Calculated properties

## O1-NiO2 in P-3m1, +3.6% shear strain between [1-100] and [0001]
MACE-MPA-0+D3(BJ) (machine-learned potential) results
remark: doubtful: it relaxed to a cell whose proportions differ from the given one's by over 8%
energy relative to the unstrained cell: 2.265 meV/atom
shear stress: 1.591 GPa

## AgGa4AlSe8 in P-42m
r2SCAN results
remark: without LO-TO splitting
highest zone-center phonon frequency: 362 cm⁻¹

## BaMg in Pmma
HSE06 results
density of states within about 0.4 eV of the Fermi level: 0.860 states/eV per atom

## ZrNi2Si2 in I4/mmm, -0.75% uniaxial strain along [001]
PBEsol results
resistivity from phonons at 300 K (in the basal plane): 15.38 μΩ cm
resistivity from phonons at 300 K (along c): 8.638 μΩ cm
electron-phonon coupling constant λ: 0.287
electrons' mean free path at 300 K: 8.613 nm

## SnTi2 in P63/mmc, at p = 12 GPa
r2SCAN results
remark: without LO-TO splitting
highest zone-center phonon frequency: 324 cm⁻¹

## HgI3Na in C2/m
PET-OMat-S (machine-learned potential) results
volume: 42.7 Å³ per atom

## Ta3Ag in Pm-3n
rev-vdW-DF2 results
density of states within about 0.2 eV of the Fermi level: 1.503 states/eV per atom

## lead metatantalate (PbTa2O6) in P4/mmm
r²SCAN+rVV10 results
volume: 13.8 Å³ per atom

## BaCuP in P63/mmc
HSE06 results
remark: doubtful
calculated band gap: 0.26 eV

## cuprous oxide (Cu2O) in Pn-3m
r2SCAN results
lowest optical phonon at the zone centre (negative if imaginary): 72.04 cm⁻¹

## copper stannate (CuSnO3) in Pmma
MS0 results
net magnetic moment: 0.20 μB per atom

## InGa4P2Bi3 in I-4m2
MACE-MPA-0 (machine-learned potential) results
bulk modulus: 51 GPa

## calcium hexafluorotitanate (CaTiF6) in Fm-3m
HSE06 results
calculated band gap: 7.07 eV

## Ga2SSe2 in Imm2
PBEsol results
bulk modulus: 32 GPa

## wurtzite gallium phosphide in P63mc, +1% biaxial strain parallel to (11-20)
r2SCAN results
energy relative to the unstrained cell: 2.463 meV/atom
mean in-plane stress, positive in tension: 1.926 GPa

## Bi2CdN4Si in I-42m, at p = 10 GPa
PBEsol results
density of states within about 0.2 eV of the Fermi level: 0.110 states/eV per atom